Simulation summary

When the second transition state in the aqueous cleavage of the Ge-N bond of Ge(OH)3-NH2 (a cluster model of the oxidised surface of a nitride of Ge) by water (3 further explicit waters, in pure water, associative path; at this point: Ge-N breaks) is calculated with ωB97M-V/SMD//B3LYP-D4, the WBI of the Ge–N bond to the leaving group is 0.08, the IAO atomic charge at the Ge centre is 1.76 e and the leaving N atom charge (IAO) is -0.86 e.

When the first intermediate in the aqueous cleavage of the Ge-N bond of Ge(OH)3-NHGe(OH)3 (a cluster model of the oxidised surface of a nitride of Ge) by OH⁻ (3 further explicit waters, etchant at 1 mol/L, associative path; at this point: adduct) is calculated with ωB97M-V/SMD//B3LYP-D4, the WBI of the Ge–N bond to the leaving group is 0.75, the IAO atomic charge at the Ge centre is 1.66 e and the leaving N atom charge (IAO) is -1.09 e.

When the first transition state in the aqueous cleavage of the Ge-N bond of Ge(OH)3-NHGeH3 (a cluster model of germanium oxynitride) by F⁻ (3 further explicit waters, etchant at 1 mol/L, associative path; at this point: Ge-F forms) is calculated with ωB97M-V/SMD//B3LYP-D4, the WBI of the Ge–N bond to the leaving group is 0.81, the IAO atomic charge at the Ge centre is 1.70 e, the leaving N atom charge (IAO) is -1.06 e and the Wiberg index of the developing Ge···F bond is 0.11.

We ran ωB97M-V/SMD//B3LYP-D4 on the first intermediate in the aqueous cleavage of the Ge-N bond of Ge(OH)3-NHGe(OH)3 (a cluster model of the oxidised surface of a nitride of Ge) by HF2⁻ (3 further explicit waters, etchant at 1 mol/L, associative path; at this point: adduct) and found that its WBI of the Ge–N bond to the leaving group is 0.79, its IAO atomic charge at the Ge centre is 1.72 e, its leaving N atom charge (IAO) is -1.09 e and its bond order (Wiberg) of the new Ge–F linkage is 0.42.

We ran ωB97M-V/SMD//B3LYP-D4 on the first transition state in the aqueous cleavage of the Ge-N bond of Ge(OH)3-NH2 (a cluster model of the oxidised surface of a nitride of Ge) by OH⁻ (3 further explicit waters, etchant at 1 mol/L, associative path; at this point: Ge-O forms and H transfer) and found that its WBI of the Ge–N bond to the leaving group is 0.78, its IAO atomic charge at the Ge centre is 1.67 e, its leaving N atom charge (IAO) is -0.96 e and its Wiberg index of the developing Ge···O bond is 0.28.

We ran ωB97M-V/SMD//B3LYP-D4 on the second transition state in the aqueous cleavage of the Ge-N bond of Ge(OH)3-NHGe(OH)3 (a cluster model of the oxidised surface of a nitride of Ge) by H2O2 (keeping its O-O bond) (3 further explicit waters, etchant at 1 mol/L, associative path; at this point: H transfer) and found that its WBI of the Ge–N bond to the leaving group is 0.63, its IAO atomic charge at the Ge centre is 1.67 e and its leaving N atom charge (IAO) is -1.00 e.

When the first intermediate in the aqueous cleavage of the Ge-N bond of Ge(OH)3-NH2 (a cluster model of the oxidised surface of a nitride of Ge) by F⁻ (3 further explicit waters, etchant at 1 mol/L, associative path; at this point: adduct) is calculated with ωB97M-V/SMD//B3LYP-D4, the WBI of the Ge–N bond to the leaving group is 0.77, the IAO atomic charge at the Ge centre is 1.70 e, the leaving N atom charge (IAO) is -0.95 e and the bond order (Wiberg) of the new Ge–F linkage is 0.39.

When the second intermediate in the aqueous cleavage of the Ge-N bond of Ge(OH)3-NH2 (a cluster model of the oxidised surface of a nitride of Ge) by F⁻ (3 further explicit waters, etchant at 1 mol/L, associative path; at this point: adduct) is calculated with ωB97M-V/SMD//B3LYP-D4, the WBI of the Ge–N bond to the leaving group is 0.47, the IAO atomic charge at the Ge centre is 1.73 e, the leaving N atom charge (IAO) is -0.76 e and the bond order (Wiberg) of the new Ge–F linkage is 0.48.